Computed values

Compound & System & Method & Remark & Result \\
\hline
Ta at the coincidence interface of Ru(0001) with Ti(0001) & most stable site, one solute atom per 1.01 nm², matched at 16:13 surface cells, rotated by 13.9°, Ti strained by 2.2% and 2.2% & DFT-r2SCAN & an idealized interface, with no sites tried inside the Ti & shortest Ta-Ru distance from the solute 2.66 Å; Bader charge of the Ta solute 1.41 e; Hirshfeld magnetic moment of the Ta solute 0.00 μB; Voronoi volume of the Ta solute 14.2 Å³ \\
Al-site Ta at the [1-10] symmetric tilt Σ3 (112) grain boundary in CsCl-type RuAl & energetically preferred site, 0.87 nm² of boundary area per solute atom & DFT-r2SCAN & the host has moments that may be an artifact & shortest Ta-Ru distance from the solute 2.59 Å; shortest Ta-Al distance from the solute 3.02 Å; Bader charge of the Ta solute 1.38 e; Voronoi volume of the Ta solute 14.2 Å³ \\